First-principles data

Within rev-vdW-DF2, CH3CH2OH* dissociation to CH3CH2O* and H* on the Rh(111) surface at a Cp precoverage of 1.9 nm⁻² (A = 1.57 nm²) (remark: not checked against measurements) is found to have a reaction energy (each species adsorbed separately) of -0.18 eV. Within LAK on r²SCAN geometries, an In atom (bonded to 5 O and 1 H; to 6 O without the defect; 2.06 Å from the defect) at an O vacancy holding two H (charge 0; as two H on metals; the missing O was bonded to 2 In and 1 Ga; nearest metals Ga at 1.7 Å, In at 2.2 Å, In at 2.2 Å, In at 3.6 Å and Ga at 3.7 Å) in amorphous InGaO_x (In/Ga = 1/1) (remark: such values missed their lab check, which had only other elements; a learned potential made the glass; the sign means little, as η is near 1) is found to have a quadrupole coupling C_Q of ¹¹⁵In of -291 MHz. a free-standing β-Ga2O3 (100) slab (C2/m phase) with 6 cation layers (indexed on a 12.2 × 3.0 × 5.8 Å cell, 2×1 cell, bare, doped with 1 Si for Ga and 1 N for O per 35 Å² cell, dopants in the second cation layer) was studied in r²SCAN+rVV10 (remark: not checked against measurements), where its solution energy (taking up α-cristobalite and NH3 and giving off β-Ga2O3 and H2O) equals 1.993 eV per Si and its change on doping in the vacuum-level step (face near the dopants minus far face) equals -0.68 eV. Within DFT (LDA), a bilayer of MoSiGeN4 (N-Si-N-Mo-N-Ge-N from the bottom) on WSi2N4 sliding from AbBcBbA BaAcAaB to AbBcBbA CbBaBbC stacking (sites lettered from the bottom, anions in capitals, strained to a common lattice) (remark: not checked against measurements) is found to have a peak interlayer shear stress (out of AbBcBbA BaAcAaB stacking) of 1279 MPa. Within r²SCAN+rVV10, Pca2₁ ZrO2 with 12.5% Al on cation sites, compensated by vacancies on 3.12% of O sites (film orientation (001), biaxial strain +2%, alloy model: one Zr28Al4O62 SQS, domain state: single, tensor axes: 1 = long axis, 3 = P direction from the fluorite reference) (remark: not checked against measurements; the polar phase is strongly distorted; a more distorted form of the stress-free polar phase is lower) is found to have an elastic constant C11 of 190 GPa, an elastic constant C22 of 333 GPa, an elastic constant C33 of 311 GPa, an elastic constant C23 of 117 GPa, an elastic constant C13 of 61 GPa and an elastic constant C12 of 73 GPa. Cr_Zr in zircon (ZrSiO4) was studied in DFT-r2SCAN, where its unpaired electrons (charge +2) equals 0.0, its unpaired electrons (charge +1) equals 1, its unpaired electrons (charge 0) equals 2, its unpaired electrons (charge -1) equals 3, its unpaired electrons (charge -2) equals 4 and its local moment on the Cr atom (charge +1, in its PAW sphere) equals 1.45 μB. Within r²SCAN on r²SCAN+rVV10 geometries, a surface O atom (bonded to H and 2 Al, and to Al of the adsorbate; donating 2 H bonds to O; level with the adsorbate-free surface's top heavy atom; one of 2 alike) beside the adsorbed product of the step O-AlMe(OiPr)* + O3 → O-Al(OiPr)(OOOMe)* (earlier: AlMe2(OiPr) monomer binds at O-H and loses Me as CH4) on hydroxylated α-Al2O3(0001) (15.3 bridging OH/nm²) (surface coverage 0.73 nm⁻²) (remark: the product may have lower forms) is found to have a Bader charge of O (ground state) of -1.54 e, a Bader charge of O (with the core hole, counting its charge) of -0.95 e and a range of the initial-state O 1s shifts over the like atoms (highest less lowest) of 0.16 eV. The W_Hf–Al_Zr pair in ordered Hf0.5Zr0.5O2 (#7) (polar orthorhombic phase, Hf and Zr in alternate (001) planes, charge +2, spin 1/2, about C1 symmetry, nucleus: Zr with 7 O at 2.06 to 2.30 Å, 3.64 Å from the atom with the most spin) was studied in DFT-HSE06 (remark: the isotropic part lacks core polarization), where its axial ⁹¹Zr hyperfine coupling b (A∥ = a + 2b) equals -0.25 MHz. Within rev-vdW-DF2, (CH3)2NNH2* → CH3N(CH2)NH2* + H* on Ru(0001) at a DMPD precoverage of 1.3 nm⁻² (1.59 nm² cell, dmpd: 2,4-dimethylpentadienyl) (remark: this method missed its lab check on clean surfaces' barriers; any barrier to entering the layer is left out) is found to have an energy of the transition state relative to the gas-phase reactant of -0.88 eV. the splitting of surface-bound SiH2OH into surface-bound SiHOH and one hydrogen adatom on the molybdenum/silicon-terminated (110) face of tetragonal MoSi2 was studied in RPBE//rev-vdW-DF2 (remark: not checked against measurements), where its reaction energy (each species adsorbed separately) equals -0.09 eV. Within DFT-PBEsol, randomly placed Zr atoms on W sites in W (Im-3m) (6.0 per 100 lattice sites) is found to have a density of 18.8 g/cm³ and a volume change from the perfect crystal with as many sites (uncertain by 0.5 points or more) of 1.6 %. An O atom (bonded to 1 In, 2 Ga and 1 Zn; 2.93 Å from the defect) at an O vacancy with one H 3.6 Å away (charge -1; as H on metal; the missing O was bonded to 1 Ga and 3 Zn; the metals nearest to the vacant site are Zn at 1.2 Å, Ga at 1.6 Å, Zn at 2.4 Å, Ga at 3.0 Å and Ga at 3.5 Å) in amorphous In-Ga-Zn-O (In:Ga:Zn = 1:3:2) was studied in DFT-r2SCAN (remark: not checked against measurements; a learned potential made the glass; metals trap two of the electrons, and in HSE06 such forms are almost never as stable as charge +1; without the cell's charged background, about 0.2 eV higher per unit of positive charge; with the core hole its sign may differ), where its initial-state O 1s binding-energy shift (relative to its element's mean in the defect-free film) equals 0.15 eV and its initial-state O 1s binding-energy shift (relative to the same atom without the defect) equals 0.47 eV.